Calculated properties

CoPdCu2N in P4/mmm was studied in PBEsol, where its vt (polycrystal) equals 2.864 km/s and its elastic-constant Debye temperature TD equals 430.8 K.
Within LDA, Sn3Si2Ge in Imm2 is found to have a vt (polycrystal) of 2.869 km/s and an elastic-constant Debye temperature TD of 318.7 K.
Within PBEsol, MgCd5S4Se2 in Cm is found to have a vt (polycrystal) of 1.855 km/s and an elastic-constant Debye temperature TD of 211.6 K.
K2InBiI5Br in P1 was studied in PET-OMat-S (machine-learned potential), where its vt (polycrystal) equals 0.994 km/s and its elastic-constant Debye temperature TD equals 91.74 K.
Ag2SnSeSTe in Cc was studied in PBEsol, where its vt (polycrystal) equals 1.496 km/s and its elastic-constant Debye temperature TD equals 166.8 K.
Within PET-OMAD-S (machine-learned potential), Sr2Sn4Sb3As in Cm is found to have a vt (polycrystal) of 2.070 km/s and an elastic-constant Debye temperature TD of 218.8 K.
Cu2ZnSnSe2S2 in Cmm2 was studied in MACE-MPA-0 (machine-learned potential), where its vt (polycrystal) equals 2.105 km/s and its elastic-constant Debye temperature TD equals 250.4 K.
Cu2CdSiSTe2Se in Cm was studied in PBEsol, where its vt (polycrystal) equals 2.077 km/s and its elastic-constant Debye temperature TD equals 241.9 K.
In3GaTeSeS2 in Pm was studied in PET-MAD-S 1.6 (machine-learned potential), where its vt (polycrystal) equals 1.754 km/s and its elastic-constant Debye temperature TD equals 193.3 K.
Within PBEsol, CoPt2Pd2 in I4mm is found to have a vt (polycrystal) of 2.408 km/s and an elastic-constant Debye temperature TD of 333.5 K.
Within PET-MAD-S 1.6 (machine-learned potential), LiCuHgPbTe4 in I-4 is found to have a vt (polycrystal) of 1.246 km/s and an elastic-constant Debye temperature TD of 130.9 K.
Cu3Al2NiO6 in C2/m was studied in PET-OMat-S (machine-learned potential), where its vt (polycrystal) equals 3.886 km/s and its elastic-constant Debye temperature TD equals 588.4 K.
Within PBEsol, NaKTl2Br4 in Cmmm is found to have a vt (polycrystal) of 1.280 km/s and an elastic-constant Debye temperature TD of 132.7 K.
Within HSE06, dibarium germanate in Fddd is found to have a vt (polycrystal) of 1.963 km/s and an elastic-constant Debye temperature TD of 249.2 K.
Sc5Al3N8 in Immm was studied in PBEsol, where its vt (polycrystal) equals 6.265 km/s and its elastic-constant Debye temperature TD equals 948.7 K.
Within r2SCAN, GaAl2PAs2 in Imm2 is found to have a vt (polycrystal) of 3.549 km/s and an elastic-constant Debye temperature TD of 418.6 K.
Within PBEsol, BaSr2SnO in P4/mmm is found to have a vt (polycrystal) of 2.520 km/s and an elastic-constant Debye temperature TD of 272.2 K.
Zn3SbI3 in Pm was studied in PBEsol, where its vt (polycrystal) equals 1.483 km/s and its elastic-constant Debye temperature TD equals 152.9 K.
Sr2MgAl3 in Cm was studied in PBEsol, where its vt (polycrystal) equals 3.004 km/s and its elastic-constant Debye temperature TD equals 334.2 K.
Within PBEsol, In2S2Te in Cc is found to have a vt (polycrystal) of 1.535 km/s and an elastic-constant Debye temperature TD of 164.3 K.
VWIrPt in Pmmm was studied in HSE06, where its vt (polycrystal) equals 3.225 km/s and its elastic-constant Debye temperature TD equals 439.9 K.
BeCdHgSe3 in Cm was studied in PBEsol, where its vt (polycrystal) equals 1.843 km/s and its elastic-constant Debye temperature TD equals 213.5 K.
Cd3SSeTe in Imm2 was studied in PBEsol, where its vt (polycrystal) equals 1.657 km/s and its elastic-constant Debye temperature TD equals 181.3 K.
Within PET-OMAD-S (machine-learned potential), NaMg2InSeS3 in Cm is found to have a vt (polycrystal) of 2.003 km/s and an elastic-constant Debye temperature TD of 229.4 K.